{"formula": "bare Ru(0001) versus amorphous SiO2 with 4.1 OH per nm²", "case": "initial uptake of bis(cyclopentadienyl)ruthenium after the inhibitor 3-hexyne (100 Pa; a layer with a one-molecule gap in each cell wherever it stays), precursor at 10 Pa", "xc": "transition-state theory on rev-vdW-DF2//r2SCAN+rVV10 (no better than guessing on published processes)", "remark": "this method missed its lab check on sticking probabilities; first steps on ideal surfaces, not a film's selectivity; one patch of a glass that a learned potential made; the slab has a lower form; this approach missed its lab check on selectivity; uptake on Ru(0001) is rough", "log10 of the uptake rate on Ru(0001) over that on SiO2 (150 °C)": 4.6, "log10 of the uptake rate on Ru(0001) over that on SiO2 (250 °C)": 2.8, "log10 of the uptake rate on Ru(0001) over that on SiO2 (350 °C)": 1.6}